O-site vacancy in amorphous quaternary In–Ga–Zn–O, In:Ga:Zn = 4:2:3, 168-atom model no. 3, EF = E_CBM, chemical potential from ½O₂
functional: HSE06 (relaxed in HSE06)
remark: a learned potential made the glass; not checked against measurements; corrected for the glass's own relaxation
formation energy at the most stable site in charge state +2: 1.70 eV

bare (0001) face of ruthenium, reaction RuCp2 → C10H9Ru* + H* (by C-H scission; RuCp2 = bis(cyclopentadienyl)ruthenium) at a full inhibitor layer of pyridine (bound by pyridine → pyridine*; 2.5 per nm²), less one molecule per cell,, lateral cell area 1.57 nm², under 10 Pa of gas
functional: transition-state theory on optB88-vdW//r²SCAN+rVV10
remark: not checked against measurements; from a constrained structure, not a true saddle; with estimated vibrations
Arrhenius Ea of the reaction from the adsorbed state at 250 °C: 0.18 eV
log10 of the rate constant from the adsorbed state in s⁻¹ at 250 °C: 11.3
log10(k_rev/s⁻¹) at 250 °C: 7.7
base-10 logarithm of the reactive sticking coefficient, 250 °C: 0.0